We ran HSE06 hybrid DFT on hexagonal Ru₄Rh₃(0001) surface [No. 176] (10.7 Å film) and found that its DOS within ~0.2 eV of EF is 0.995 states/eV per atom. We ran MS0 on the point defect Zn_Al (site 3 of 3) in triclinic ordered In₀.₂Ga₀.₂Al₀.₆Sb [No. 1] (1 in 9) and found that its calculated widest gap in the density of states around EF is 0.853 eV and its calculated energy gap between occupied and unoccupied states is 0.000 eV. We ran DFT (PBEsol) on cubic Ca₆AlFeO₂ [No. 225] (remark: doubtful) and found that its net spin moment is 0.13 Bohr magnetons per atom. When monoclinic TiNiAl₅ [No. 8] is calculated with HSE06 hybrid DFT, the calculated E_gap is 0.00 eV. When orthorhombic ordered La₂Cu₄GeSb₀.₅P₂.₅ [No. 42] is calculated with DFT (PBEsol), the mean atomic volume is 17.1 Å^3/atom. We ran PET-MAD-S 1.6 (machine-learned potential) on Y4As3Sb [Cmmm] and found that its bulk modulus B is 69 GPa. We ran r2SCAN+D3(BJ)-ATM on hexagonal IrRh₃Cu₃ [No. 176] and found that its DOS within ~0.4 eV of EF is 0.979 states/eV per atom. We ran HSE06 hybrid DFT on the point defect Ga_La⁰ in hexagonal La₃MnGaSe₇ [No. 173] (24-atom cell) (remark: not the ground state) and found that its calculated widest gap in the density of states around EF is 0.925 eV, its calculated energy gap between occupied and unoccupied states is 0.145 eV, its total spin moment per cell is 8 Bohr magnetons and its maximum atom-resolved spin moment is 4.295 Bohr magnetons. We ran DFT (PBEsol) on the point defect Sb_Ir in L10 VIr (1 in 16) and found that its DOS within ~0.4 eV of EF is 0.958 states/eV per atom. When the point defect Te_Br (site 2 of 2) in monoclinic Rb₂TaF₂Br₄ [No. 12] (1 in 16) is calculated with HSE06 hybrid DFT, the DOS within ~0.4 eV of EF is 0.235 states/eV per atom. When the point defect Heᵢ⁰ in trigonal HfAuAl [No. 157] (27-atom cell, from the pure elements) is calculated with MS-PBEl (remark: doubtful: it includes the strain energy of another functional's geometry), the defect formation enthalpy ΔHf is 2.88 eV. When monoclinic In₂TiF₆ [No. 12] is calculated with DFT (PBEsol), the bulk modulus B is 16 GPa.